Within rev-vdW-DF2, the band of the N-H stretch of hydrogen-bonded NH2 bonded to two Si (the higher in wavenumber of 2 such; one mode per cell) at the reacting site before the step N-MoF5* + NH3 → N-MoF4(NH2)* + HF (earlier: MoF6 binds at N-H and loses F as HF; one surface proton had also moved) on β-Si₃N₄(0001) covered with NH₂ (6.0 nm⁻²) and NH (6.0 nm⁻²) (1.5 nm² cell) is found to have a mean length of the stretching bonds of 1.056 Å.